Simulation summary

compound  symmetry  case  theory  result
IrGaSi  P2/m  1 + 1 superlattice  PBEsol  DOS near E_F (about ±0.4 eV) 0.304 states/eV per atom
TiTaRe2Mo2  Imm2  1 + 1 superlattice  TM  DOS near E_F (about ±0.4 eV) 1.048 states/eV per atom
V4MnCrAl2  Pmmm  2 + 2 superlattice  vdW-DF-cx  DOS near E_F (about ±0.4 eV) 1.076 states/eV per atom
Ta2WFe  P4/mmm  -  LDA  DOS near E_F (about ±0.4 eV) 0.759 states/eV per atom; spin polarisation near the Fermi level 10.45 %; Voigt–Reuss–Hill shear modulus 83.15 GPa; Young's modulus (Voigt–Reuss–Hill average) 225.6 GPa; elastic stiffness constant C11 396.8 GPa; elastic stiffness constant C12 208.0 GPa
CoNiSi2  Pmn2_1  superlattice with 2/2 periodicity  LDA  DOS near E_F (about ±0.4 eV) 0.421 states/eV per atom
NbMnFe  Imma  -  v2-sregTM  DOS near E_F (about ±0.4 eV) 1.400 states/eV per atom
LaRuIrAsSi  P4mm  1 + 1 superlattice  optB88-vdW  DOS near E_F (about ±0.4 eV) 0.478 states/eV per atom
SrPd2Ga  Pmmn  -  rMS-RPBEl  DOS near E_F (about ±0.4 eV) 0.341 states/eV per atom